La2AsSb (space group #194) was studied in DFT-PBEsol, where its density of states within about 0.2 eV of the Fermi level equals 0.212 states/eV per atom, its shear modulus (Hill average) equals 32.10 GPa, its Young's modulus (Hill average) equals 82.28 GPa, its elastic constant C11 equals 92.61 GPa, its elastic constant C12 equals 42.86 GPa and its elastic constant C13 equals 46.99 GPa. a (110)-oriented intermetallic Mg3Zn2In surface (space group #123) (4.6-Å-thick slab) was studied in PBEsol+D3 (remark: doubtful), where its density of states within about 0.2 eV of the Fermi level equals 0.543 states/eV per atom. Within r2SCAN+rVV10, the (110) surface of MnAu2Zn (space group Fm-3m) (8.9 Å film) is found to have a density of states within about 0.2 eV of the Fermi level of 0.391 states/eV per atom and a largest spin moment on one atom of 4.465 μB. Within DFT-HSE06, a (010)-oriented MoPt2-type WPt2 surface (3.9-Å-thick slab) is found to have a density of states within about 0.2 eV of the Fermi level of 0.857 states/eV per atom. The (10-11) surface of Mn3Ga4 (space group R-3m) (10.6 Å film) was studied in r2SCAN+rVV10, where its density of states within about 0.2 eV of the Fermi level equals 0.487 states/eV per atom, its spin polarisation near the Fermi level equals -25.67 % and its largest spin moment on one atom equals 4.002 μB. The (110) surface of VNi5 (space group C2/m) (9.4 Å film) was studied in DFT-r2SCAN, where its density of states within about 0.2 eV of the Fermi level equals 1.004 states/eV per atom. intermetallic Hf5NbIn2 (space group #139) was studied in DFT-HSE06, where its density of states within about 0.2 eV of the Fermi level equals 0.491 states/eV per atom. Within N12, a (110)-oriented intermetallic Ti4MoIr5 surface (space group #123) (8.1-Å-thick slab) is found to have a density of states within about 0.2 eV of the Fermi level of 0.962 states/eV per atom. The (110) surface of La3Cu2Zn (space group P4/mmm) (10.3 Å film) was studied in DFT-HSE06, where its density of states within about 0.2 eV of the Fermi level equals 0.812 states/eV per atom. a (110)-oriented intermetallic V3Au2 surface (space group #139) (8.6-Å-thick slab) was studied in r2SCAN+SOC, where its density of states within about 0.2 eV of the Fermi level equals 0.773 states/eV per atom. intermetallic LaAu2In (space group #194) was studied in DFT-HSE06, where its density of states within about 0.2 eV of the Fermi level equals 0.501 states/eV per atom. Within r2SCAN+D3(BJ), ErHCl (space group #166) is found to have a density of states within about 0.2 eV of the Fermi level of 2.074 states/eV per atom, a spin polarisation near the Fermi level of -97.12 % and a largest spin moment on one atom of 2.785 μB. Within DFT-r2SCAN, a (11-20)-oriented slab of intermetallic SrCu3 (thickness ≈ 10 Å, Zn substituted for the outermost Cu) (remark: doubtful) is found to have a density of states within about 0.2 eV of the Fermi level of 0.406 states/eV per atom. A nanosheet of Ta2BSe2 (space group #166) (3-layer-thick film) was studied in DFT-r2SCAN, where its density of states within about 0.2 eV of the Fermi level equals 0.305 states/eV per atom. Within DFT-PBEsol, a (110)-oriented intermetallic TiNb surface (space group #139) (4.9-Å-thick slab) is found to have a density of states within about 0.2 eV of the Fermi level of 1.268 states/eV per atom. A nanosheet of Cr2Te2BrI (space group #25) (2-layer-thick film) was studied in r2SCAN+rVV10, where its density of states within about 0.2 eV of the Fermi level equals 0.203 states/eV per atom, its spin polarisation near the Fermi level equals 68.55 % and its largest spin moment on one atom equals 3.337 μB.